DFT results

rhombohedral LaAlO3 (R-3c), Re on Al's site
functional: DD-RSH-CAM
remark: spin-orbit coupling matters here, and is left out; less sure for a partly filled d or f shell; r2SCAN misplaces the host's 4f levels; the host's gap may be too wide
transition level above valence band (+1/0): 5.05 eV
transition level below conduction band (+1/0): 1.37 eV
transition level above valence band (0/-1): 5.54 eV
transition level below conduction band (0/-1): 0.88 eV
transition level above valence band (-1/-2): 5.87 eV
transition level below conduction band (-1/-2): 0.54 eV

solid Gd(C9H15O2)3(phen) (C9H15O2 has SMILES CC(C)C(=O)C=C([O-])C(C)C), molecular crystal, space group P21/c, 4 formula units per primitive cell, hypothetical packing copied from the Dy analogue
functional: rev-vdW-DF2
mean Gd-O bond length: 2.339 Å
mean Gd-N bond length: 2.581 Å
shortest intermolecular C-H contact: 2.63 Å
shortest intermolecular H-H contact: 2.11 Å
shortest intermolecular O-H contact: 2.43 Å

(2×1)-reconstructed Si(100) carrying one H on every dimer atom, etch step F(g) → F (on its neighbour Si), with the surface's Si-Si parted (the first reaction of F• near the Si-Si back bond of (*Si)2(*SiH)SiF), periodic surface cell, 1.18 nm² in area
functional: HSE06-D3(BJ)//r2SCAN+rVV10 with a ωB97M-V cluster correction
remark: not checked against measurements; its electronic state is in doubt
reaction energy (from the separated reactants to the product): -3.23 eV

Ce-substituted Pbca ZrO$_2$ (antipolar orthorhombic), Ce/(all cations) = 6.25%, on a (001) polar-phase template at +2% epitaxial strain, in its own energetically favored orientation, one Zr$_{30}$Ce$_2$O$_{64}$ quasirandom configuration
functional: HSE06 on r2SCAN+rVV10 geometries
remark: not checked against measurements
theoretical band gap (counting any defect levels): 4.0 eV